Computed values

* perovskite CaSnO3(001) on GaAs(110): r2SCAN+rVV10 work of separation 1.36 J/m², shortest distance across 1.96 Å, interface dipole -1.27 eV
* P42/mnm MnF2(100) on Fd-3m Ge(110): r2SCAN+rVV10 with HSE06 band edges valence offset (film less substrate) -3.05 eV, conduction offset (film less substrate) 1.10 eV